DFT results

Crystal & Space group & Method & Atomic volume [Å3/atom] \\
\hline
Ni3Cu & I4/mmm & DFT (PBEsol) & 11 \\